When a dangling bond of O3≡Si• type near the SiO₂/Si₀.₇₅Ge₀.₂₅(001) interface (Si₀.₇₅Ge₀.₂₅ strained to Si) (3.6 Å into the amorphous SiO2 from interface 2, total charge 0, reaction: Si-H + H2S → Si-SH + H2) is calculated with HSE06 (remark: one path at one site in one model; not checked against measurements), the initial-state energy relative to the isolated neutral passivated site and gas-phase H₂S is 0.30 eV and the transition state (TS) energy with the non-interacting neutral passivated defect and H₂S gas molecule as the reference is 2.08 eV.

We ran a mean-field microkinetic model on rev-vdW-DF2 (worse than guessing on published processes) on thermal ALD of NiSi₂ on Si-terminated NiSi₂(111) using Ni(Me-amd)2 followed by Si₂H₆ (doses: 10 Pa for 2 s then 100 Pa for 10 s, with 5 s purges, Me-amd: N,N'-dimethylacetamidinate) (remark: this model missed its lab check; growth from the precursor alone may be false; the precursor already loosens a ligand as it lands; the model has no sink for the precursor's carbon, so any that stays limits growth; no sign that the precursor is stable; saturation is unsure, as dense layers rebuild the surface; the precursor may go on decomposing, so the real window may end far lower) and found that its maximum deposition temperature within the ALD window, scanned from 50 to 400 °C is 150 °C.

When the reaction TiCpCl3* → Ti(cyclo[CCHCHCHCH])Cl3* + H* on Si-terminated C54-TiSi2(111) precovered with 3.7 N(CH3)2 per nm² (1.36 nm² cell) is calculated with RPBE//rev-vdW-DF2 (remark: the layer rearranges into a higher form than its reference, and a lower one may exist), the saddle-point energy with respect to the gaseous reactant is 3.67 eV and the transition-state destabilization relative to the clean surface, both energies referenced to the gas (positive = less stable) is 1.95 eV.

We ran ωB97X-D3(BJ) on the transition state of the gas-phase reaction Ru(C2H5)Cp(CO)2 + C6H5OH → Ru(OC6H5)Cp(CO)2 + C2H6 (singlet path, step 2 of 2; second reactant: a molecular model of a phenolic hydroxyl; surface modeled: an oxidised carbon mask, or a resist) and found that its H–C distance (bond formed in the reaction) is 1.10 Å and its Mayer bond order of the H–C bond formed in the reaction is 0.97.